{"formula": "bare Mo(110)", "case": "TaCl5 adsorbed on a full inhibitor layer of aniline (bound by aniline → C6H6N* + ½ H2; 2.6 per nm²), less one molecule per cell,, 1.54 nm² cell, gas at 10 Pa", "xc": "transition-state theory on rev-vdW-DF2//r2SCAN+rVV10", "remark": "not checked against measurements; with estimated vibrations", "log₁₀ of the equilibrium fractional surface coverage of the undissociated molecule at 400 °C, reactions excluded": 0.0}